When Mg segregated to the coincidence interface between Mo(110) and TiN(001) (interfacial solute density of one atom per 0.84 nm², 12:10 surface cells in coincidence at 26.2°, TiN side strained by -1.9% and -4.1%) is calculated with DFT (r2SCAN) (remark: not checked against measurements; an idealized interface, with no sites tried inside the TiN), the E_seg at the most favorable segregation site, relative to a substitutional site in bulk Mo (negative if bound) is -0.64 eV.

We ran ωB97X-D3(BJ) on the protonolysis reaction Si(OCH₃)₂(OH)₂(g) + H₂O(g) → Si(OCH₃)(OH)₃(g) + CH₃OH(g) and found that its internuclear separation of the reacting Si–O bond in the first reactant is 1.63 Å, its MBO(Si–O) for the reacting bond in the first reactant is 1.20, its q_Hirshfeld(Si) in the first reactant is 0.56 e, its d(H–O) of the reacting bond in the second reactant is 0.96 Å and its H–O Mayer bond order in the second reactant (reacting bond) is 1.00.